Calculated properties

PET-OMat-S (machine-learned potential) predicts that monoclinic Y₆SiTe₃S₂ in C2/m has a volume of 25.8 Å³/atom.
MS-B86bl predicts that BaSr2SnO in P4/mmm has an energy of mixing from Ba3SnO and Sr3SnO in the Pm-3m structure of 18.73 meV/atom.
rev-vdW-DF2 gives a Cl(S) center (site 1 of 2) in monoclinic Pt₂S₂SeTe in P2₁/m (substituted fraction x = 1/8) a substitution energy of 0.30 eV.
r²SCAN gives orthorhombic Ru₆Al₅P in Immm an energy of formation of -0.72 eV/atom.
MS-PBEl predicts that tetragonal Cu₄Zn₄Al in I4/mmm (remark: doubtful: it includes the strain energy of another functional's geometry) has an energy of formation of -0.09 eV/atom.
GGA-PBEsol predicts that the (100) surface of Sc4FeCo3 in I4/mmm (6.5 Å film) (remark: doubtful) has a spin polarisation near the Fermi level of -46.48 %.
r2SCAN+SOC predicts that the (100) surface of tetragonal LaRuNAs in P4/nmm (slab thickness = 6.1 Å) (remark: doubtful: it includes the strain energy of another functional's geometry) has a surface energy of 1.47 J/m2.
r²SCAN predicts that Ta5CN4 in P-6m2 has a density of states within about 0.4 eV of the Fermi level of 0.288 states/eV per atom.
PET-OMat-S (machine-learned potential) gives a Pd(In)[0] center in triclinic Mg₅Pd₄In₄ in P1̄ (26-atom supercell, referenced to the pure elements) (remark: doubtful: it relaxed to a cell whose proportions differ from the given one's by over 8%) a defect formation energy of -0.35 eV.
SCAN+rVV10 gives the (010) surface of Ag2GeTe3 in Cmc21 (11.4 Å film) (remark: doubtful: it includes the strain energy of another functional's geometry) a surface energy of 0.28 J/m2.
HSE gives the (100) surface of tetragonal LaTeSe₂O in P4/nmm (slab thickness = 8.2 Å) a work function of 4.63 eV.
HSE predicts that monoclinic Sr₂AlGeAs in P2₁/m has a calculated smallest direct gap of 0.937 eV.